Calculated properties

Calculations on PtV₃Hf₂ (R-3m) (uniaxial [0001] strain of -1.5%) with DFT (LDA) yield a theoretical bandgap of 0.0 eV.
Calculations on PbSn₄Te₅ (I4) with HISS (remark: doubtful: the cell's symmetry or starting geometry may have kept it from a lower structure) yield a theoretical bandgap of 0.5 eV.